First-principles data

Within r2SCAN meta-GGA, S at the Σ3 (111)[1-10] symmetric tilt grain boundary of bcc Mo (substituting on the most compressed Mo site, one solute atom per 0.69 nm²) (remark: this method missed its lab check) is found to have a segregation energy from a substitutional site in bulk Mo (negative if bound) of -2.23 eV.